Computed values

bare (001) face of TiSi2 in the C54 structure versus a-SiO2 with an areal OH density of 4.1 nm⁻², initial uptake of HfCl4 after the inhibitor butylphosphonic acid (100 Pa; a layer with a one-molecule gap in each cell wherever it stays), precursor at 10 Pa by transition-state theory on r2SCAN+rVV10 (no better than guessing on published processes) (remark: this method missed its lab check on sticking probabilities; first steps on ideal surfaces, not a film's selectivity; one patch of a glass that a learned potential made; the slab has a lower form; this approach missed its lab check on selectivity; uptake on SiO2 may be too high; uptake on TiSi2(001) is rough) -> decimal log of the ratio of uptake rates on TiSi2(001) and on SiO2 at 150 °C 0.0